First-principles data

formula, space group, system, method, result, measured
HfNb2VC4, R3m, -, rev-vdW-DF2, electronic DOS in a window of about ±0.2 eV centered on the Fermi energy 0.414 states/eV per atom, -
Rb2CaH4, I4/mmm, biaxially strained by -1% in the (110) plane, r2SCAN meta-GGA, ε⊥ (normal to the (110) plane) 0.486 %, -
ScSi2TaO8, I-4m2, under uniaxial strain of -2% in the [001] direction, DFT (PBE), mean ε_trans 0.622 %, -
rock-salt SnTe, -, under 0.5 GPa pressure, mBJ, calculated bandgap energy 0.21 eV, SnTe (Fm-3m) at ambient pressure: band gap 0.3 eV (0 K)
ZrTi2CoSi4, Pm, -, DFT (PBEsol), electronic DOS in a window of about ±0.2 eV centered on the Fermi energy 0.597 states/eV per atom, -
Sc2AlAs3, P-6m2, -, DFT (PBEsol), ΔEf -0.89 eV atom⁻¹, -
HfPtSe4, P2/m, biaxially strained by +1.5% in the (100) plane, PBE+D3(BJ), lattice parameter along the a axis 5.790 Å; lattice parameter b 3.799 Å; length of lattice vector c 6.202 Å; mass density 8.398 g/cm³; mean NN distance 2.581 Å; shortest bond length from Hf to its first coordination sphere 2.661 Å, -
CoAlO3, R-3, -, MS2, electron effective mass 1.88 m_e, -